{"compound": "one layer of pseudomorphic Co on Ru(0001)", "method": "r²SCAN+rVV10", "remark": "the added element's arrangement is assumed", "WF [eV]": 4.57}
{"compound": "IGZO", "space_group": "P2/m", "system": "Ga(i) defect, Ga and Zn ordered in rows, charge +3, atom: Ga with 5 O at 1.86 to 2.05 Å and 1 Zn at 2.61 Å, part of the defect", "method": "HSE06 ΔSCF on r²SCAN geometries", "remark": "such values missed their lab check, which had only other elements; metastable, as the same atoms form a lower defect", "Ga 2p core-level binding energy shift from the defect-free crystal [eV]": 1.38}
{"compound": "amorphous SiO2 with a methylated surface, used as a model of SiOCH, having 2.8 Si-CH3 and 1.4 OH per square nanometer", "system": "ethanol adsorbed, 1.45 nm² cell, gas at 10 Pa", "method": "transition-state theory on ωB97M-V//r²SCAN+rVV10", "remark": "not checked against measurements; one patch of a glass that a learned potential made; the slab may have a lower form", "log10 θeq of the intact molecule at 250 °C, neglecting reactions": -5.6}
{"compound": "Ru(acac)3 adsorbed on bare Mo(110)", "system": "coverage 0.65 per nm², reacted: split into RuC10H14O4 (on Mo) and C5H7O2 (on Mo), 2 Ru-O bonds opened", "method": "rev-vdW-DF2", "remark": "the same calculation in r2SCAN+rVV10 missed its lab check; other products may be lower", "adsorption energy with surface reaction, referenced to the gas-phase molecule (exothermic negative) [eV]": -6.82}